{"compound": "Ca2SrAs2", "space_group": "P-3m1, No. 164", "method": "r2SCAN+D3(BJ)-ATM", "total (electronic + ionic) dielectric constant": 13}
{"compound": "Sr4SbTe2Cl", "space_group": "I4/mmm", "system": "-1.2% biaxial strain in the (100) plane", "method": "r²SCAN", "total (electronic + ionic) dielectric constant": 16}
{"compound": "Li2GeSe2Te", "space_group": "Imm2, No. 44", "system": "-1.5% biaxial strain parallel to (001)", "method": "PBEsol", "remark": "doubtful", "total (electronic + ionic) dielectric constant": 9}
{"compound": "Ga2Al2InAs5", "space_group": "Imm2, No. 44", "method": "PBEsol", "remark": "doubtful", "total (electronic + ionic) dielectric constant": 14}
{"compound": "RhYLiSb", "space_group": "F-43m, No. 216", "method": "PBEsol", "remark": "doubtful", "total (electronic + ionic) dielectric constant": 29}
{"compound": "ordered Cd0.5Mg0.5S", "space_group": "Pmn2_1, No. 31", "method": "r2SCAN+D3(BJ)-ATM", "total (electronic + ionic) dielectric constant": 7}
{"compound": "Tl3AsO4", "space_group": "P6_3, No. 173", "method": "r²SCAN", "total (electronic + ionic) dielectric constant": 12}
{"compound": "AlCd2LiSe4", "space_group": "I-4, No. 82", "system": "at p = 4 GPa", "method": "PBEsol", "total (electronic + ionic) dielectric constant": 9}